r2SCAN+D4 gives a neutral vacant fluorine site (Va_F) in F₆GaNaSr [P312, #149] (27-atom cell) a net spin magnetisation per cell of 1 μ_B and a largest single-site spin moment (m_max) of 0.145 μ_B.
HSE06 predicts that a (100)-oriented ordered CdSe₀.₅Te₀.₅ surface [P4/nmm, #129] (8.3 Å film) (remark: doubtful: it includes the strain energy of another functional's geometry) has a surface formation energy of 0.0 J/m².
r2SCAN+rVV10 predicts that a (110)-oriented Al₃CoIrRh surface [P4mm, #99] (4.2 Å film) has an electron spin polarization in an energy window around EF of -4.86 % and a largest single-site spin moment (m_max) of 1.586 μ_B.
rMS-RPBEl gives a (110)-oriented ordered ScAs₀.₅Sb₀.₅ surface [P4/mmm, #123] (11.2 Å film) (remark: doubtful: it includes the strain energy of another functional's geometry) a surface formation energy of 0.5 J/m².
rVV10 gives a (0001)-oriented Au₂Sb surface [P6₃/mmc, #194] (17.1 Å film) a density of states within about 0.2 eV of the Fermi energy of 0.480 states/eV per atom.
HSE06 gives a (010)-oriented HLa₂LiO₃ surface [Immm, #71] (9.3 Å film) a surface formation energy of 1.0 J/m².
PBEsol gives Ge substituting for Al in Co4PtNiAl2 [C2/m] (1 in 8) an energy of substitution of 0.6 eV.
HSE06 predicts that an oxygen dopant on a nitrogen site (O_N) (site 4 of 4) in N₃Ti₂Zr [P3̄m1, #164] (1 in 24) has a density of states within about 0.4 eV of the Fermi energy of 0.293 states/eV per atom.